Formula & Symmetry & Theory & Lowest zone-center optical phonon frequency (negative if imaginary) [1/cm] \\
\hline
MnNb & R$\bar{3}$m, no. 166 & PET-OMat-S (machine-learned potential) & 149.1 \\